Calculated properties

According to rev-vdW-DF2 with spin-orbit coupling, two GaSe-type In2SSe layers, S-In-In-Se (from the bottom) on Se-In-In-S (from the bottom), AbbA BccB stacked (sites lettered from the bottom, anions in capitals) (remark: not checked against measurements) has a difference in mean electrostatic potential at the atomic sites (upper layer minus lower) of 28.3 mV.
At the HSE06 on r²SCAN+rVV10 geometries level, parallel-stacked bilayer GaSe in the AbbA BccB configuration (at +4% biaxial strain, sites lettered from the bottom, anions in capitals) (remark: not checked against measurements) shows a difference in mean electrostatic potential at the atomic sites (upper layer minus lower) of -7.8 mV.